Computed values

Crystal & Functional & Remark & Result \\
\hline
ML MoTe2/TaSe2 & r²SCAN+rVV10 with HSE06 band edges & this method failed a lab check: a barrier's change between two contacts, against spectra & Schottky barrier height for electrons 1.35 eV; Schottky barrier height for holes 0.025 eV \\
BaCu2Se2(001) covered by CuAl2(110) & r²SCAN+rVV10 & this method failed a lab check: work of separation & work of interfacial separation 1.76 J/m^2 \\
ZrSe2/PtTe2 van der Waals heterostructure & r²SCAN+rVV10 with HSE06 band edges & unreliable, as it has next to no gap & conduction band step from the bottom layer to the top layer -0.739 eV \\
Fm-3m NbC(100) on P-1 HfZrO4(001) [baddeleyite (001)] & r²SCAN+rVV10 & this method failed a lab check: work of separation & work of interfacial separation 1.59 J/m^2 \\